| Compound | Space group | Method | Hyperbolic spectral bandwidth Δ(ħω) [eV] | Average interband ε₂ between 800 and 2500 nm |
|---|---|---|---|---|
| Nb₅Mo₄Pt intermetallic | P4/mmm | r2SCAN | 0.00 | 67 |
| Mg₂HfZr₄ intermetallic | Cmmm | r2SCAN | 0.00 | 56 |